DFT results

1. TiO₂ (P4₂/mnm, no. 136), cleavage on the (001) plane, rutile-type structure: r²SCAN (remark: this method missed its lab check; may depend on the slab's thickness; leaves out plastic flow and lattice trapping) minimum Griffith mode-I fracture toughness over crack-front directions 1.07 MPa m^0.5, maximum Griffith mode-I fracture toughness over crack-front directions 1.11 MPa m^0.5
2. BAs (F4̄3m, no. 216), cleavage on the (111) plane: r²SCAN (remark: this method missed its lab check; may depend on the slab's thickness; leaves out plastic flow and lattice trapping) minimum Griffith mode-I fracture toughness over crack-front directions 1.05 MPa m^0.5, maximum Griffith mode-I fracture toughness over crack-front directions 1.06 MPa m^0.5
3. Al₂O₃ (R3̄c, no. 167), cleavage on the (10-14) plane, corundum-type structure: r²SCAN (remark: this method missed its lab check; leaves out plastic flow and lattice trapping) minimum Griffith mode-I fracture toughness over crack-front directions 1.41 MPa m^0.5, maximum Griffith mode-I fracture toughness over crack-front directions 1.47 MPa m^0.5
4. GaP (P63mc), cleavage on the (10-10) plane, wurtzite structure: r²SCAN (remark: this method missed its lab check; leaves out plastic flow and lattice trapping) minimum Griffith mode-I fracture toughness over crack-front directions 0.478 MPa m^0.5, maximum Griffith mode-I fracture toughness over crack-front directions 0.49 MPa m^0.5
5. HfN (Fm3̄m, no. 225), cleavage on the (111) plane: r²SCAN (remark: this method missed its lab check; r2SCAN probably overstates the clean faces' magnetism; leaves out plastic flow and lattice trapping) minimum Griffith mode-I fracture toughness over crack-front directions 1.50 MPa m^0.5, maximum Griffith mode-I fracture toughness over crack-front directions 1.51 MPa m^0.5
6. ZnS (P6₃mc, no. 186), cleavage on the (10-10) plane, wurtzite structure: r²SCAN (remark: this method missed its lab check; leaves out plastic flow and lattice trapping) minimum Griffith mode-I fracture toughness over crack-front directions 0.314 MPa m^0.5, maximum Griffith mode-I fracture toughness over crack-front directions 0.318 MPa m^0.5
7. Si (Fd3̄m, no. 227), cleavage on the (310) plane: r²SCAN (remark: this method missed its lab check; leaves out plastic flow and lattice trapping) minimum Griffith mode-I fracture toughness over crack-front directions 0.74 MPa m^0.5, maximum Griffith mode-I fracture toughness over crack-front directions 0.76 MPa m^0.5
8. RuO2 (P42/mnm), cleavage on the (100) plane, rutile-type structure: r²SCAN (remark: this method missed its lab check; leaves out plastic flow and lattice trapping) minimum Griffith mode-I fracture toughness over crack-front directions 0.90 MPa m^0.5, maximum Griffith mode-I fracture toughness over crack-front directions 1.02 MPa m^0.5